Calculated properties

According to LAK on r2SCAN geometries, an O atom (bonded to 1 In and 2 Ga; 2.91 Å from the defect) at interstitial H (charge -1; as H on metal; nearest metals Zn at 1.6 Å, Zn at 1.8 Å, Ga at 2.8 Å, Ga at 3.0 Å and In at 3.1 Å) in amorphous InGaZnO4 (cooled at 3 K/ps) (remark: such values missed their lab check; a learned potential made the glass; usually not the lowest form at this charge) has a ¹⁷O quadrupole coupling constant (C_Q) of 3.73 MHz.